Task: estimate the DFT (PBEsol) result for Sn3GeO8 [Immm].
Answer: calculated bandgap 0.9 eV

Task: estimate the HSE06+D3(BJ) result for C11H20N2S3 [P1].
Answer: calculated bandgap 3.4 eV

Task: estimate the HSE06 hybrid DFT result for Cs2Na2HfS4 (cesium sodium hafnium sulfide) [C222].
Answer: calculated bandgap 3.9 eV

Q: What does WC give for VWZr2C4 (vanadium tungsten zirconium carbide) [R-3m]?
A: The calculated bandgap is 0.0 eV.

Task: estimate the HSE06 hybrid DFT result for MnPtTe (manganese platinum telluride) [R3m] (uniaxial strain ∥ [1-100]: -0.5%).
Answer: calculated bandgap 0.0 eV

Q: What does rVV10 give for CdSnSeTe [P3m1]?
A: The calculated bandgap is 0.0 eV.

Task: estimate the r2SCAN+D3(BJ) result for C10H14O4Pt [P-1] (1.5 GPa).
Answer: calculated bandgap 2.5 eV

Q: What does HSE06 hybrid DFT give for Fr2AsOF5 [I4mm] (3 GPa)?
A: The calculated bandgap is 5.2 eV.

Q: What does DFT (PBEsol) give for Li2SrNb2O7 (lithium strontium niobium oxide) [I4/mmm] ((001) in-plane biaxial strain of +1%, no out-of-plane cell relaxation)?
A: The calculated bandgap is 1.6 eV.

Task: estimate the r2SCAN0 result for Zn4HgSeTe4 [P1] ((001) biaxial strain, ε = +2.4%).
Answer: calculated bandgap 2.2 eV

Q: What does DD-RSH-CAM give for Al2Ti2O7 (aluminum titanium oxide) [C2/c]?
A: The calculated bandgap is 7.0 eV.

Q: What does r2SCAN+SOC give for BaCaTaNbO6 [F-43m] (uniaxially strained by +3% along [001], zero transverse strain)?
A: The calculated bandgap is 0.0 eV.